ZnSe (space group F-43m) doped with 6.9×10²⁰ cm⁻³ As occupying 3.12% of the Se sublattice, neutral dopants on a regular lattice, r2SCAN cell of the dopant-free crystal, SOC off; LAK on r2SCAN geometries (remark: not checked against measurements); arsenic character of the conduction band edge: 1.3 %; conduction band edge spin splitting (minority minus majority): 0.005 eV
diamond cubic Si (Fd-3m), Ga on Si's site next to interstitial Co, charge 0, spin 1, about C3v symmetry, nucleus: Co with 1 Ga at 2.43 Å and 9 Si at 2.45 to 2.76 Å, part of the defect and with the most spin; DFT-HSE06 (remark: not checked against measurements); quadrupolar coupling constant CQ of ⁵⁹Co: 7.54 MHz; quadrupolar asymmetry parameter ηQ: 0.00
gas-phase dissociative ionization e⁻ + MoOCl(OiPr) → MoO(OiPr) + Cl⁺ + 2 e⁻; CCSD(T)//ωB97X-D3(BJ) (remark: not checked against measurements; some of this molecule's thresholds have a large triples correction); 0 K thermochemical limit for the reaction: 17.21 eV
SiH3CH3* dissociation to CH3* and SiH3* on the Si-terminated TaSi2(10-12) surface at a precoverage of 7.9 Br nm⁻², cell cross-section 1.53 nm^2; rev-vdW-DF2 (remark: the layer has a lower arrangement that the search missed; the surface itself rearranges; the layer rearranges into a higher form than its reference, and a lower one may exist; may include a further rebuilding of the surface); C–Si distance in the transition state, breaking bond: 2.51 Å; TS imaginary mode frequency with a frozen slab (absolute value): 526 1/cm; net QTAIM charge on the adsorbate in the transition state: 0.08 e; E_ZPE(TS) − E_ZPE(IS): -0.04 eV
the reaction HF* + O* → OH* + F* on Al/Cu-terminated θ-CuAl2(101); rev-vdW-DF2; F–H distance in the transition state, breaking bond: 1.03 Å; H-O bond length in the transition state (forming bond): 1.48 Å; TS imaginary mode frequency with a frozen slab (absolute value): 73 1/cm; net QTAIM charge on the adsorbate in the transition state: -1.86 e; E_ZPE(TS) − E_ZPE(IS): 0.01 eV
gaseous IrCp(C2H4)2, name: (cyclopentadienyl)bis(ethylene)iridium; binary-encounter-Bethe (BEB) theory on G0W0 levels//ωB97X-D3(BJ) (remark: not checked against measurements); total cross section for ionization by electron impact at 50 eV: 31.3 Å²; total cross section for ionization by electron impact at 70 eV: 32.4 Å²; total cross section for ionization by electron impact at 100 eV: 31.1 Å²; total cross section for ionization by electron impact at 200 eV: 24.3 Å²; total cross section for ionization by electron impact at 500 eV: 14.1 Å²; total cross section for ionization by electron impact at 1000 eV: 8.53 Å²
Ga7AlAs8 (F-43m), Pd on Al's site, an ordered alloy; r2SCAN with HSE06 band edges; E_ZPL (electron capture, initial charge 0): 0.79 eV; reorganization energy for electron capture by the q = 0 defect: 0.08 eV; luminescence band width at 300 K for capture of an electron by the defect with charge 0: 0.15 eV
gaseous BF(NH2)2, name: diaminofluoroborane; binary-encounter-Bethe (BEB) theory on G0W0 levels//ωB97X-D3(BJ) (remark: not checked against measurements); total cross section for ionization by electron impact at 10 eV: 0.00620 Å²; total cross section for ionization by electron impact at 12 eV: 0.258 Å²; total cross section for ionization by electron impact at 15 eV: 0.834 Å²; total cross section for ionization by electron impact at 20 eV: 2.25 Å²; total cross section for ionization by electron impact at 30 eV: 4.79 Å²; total cross section for ionization by electron impact at 50 eV: 7.25 Å²